Simulation summary

Calculations on diffusion of silicon-site bismuth via silicon vacancies in 4H-SiC (path: the lowest for long-range travel within one plane, charge -2) with HSE06 (remark: a rival form or path lies close; not checked against measurements) yield a migration volume (positive if pressure raises the barrier) of 7.5 Å³.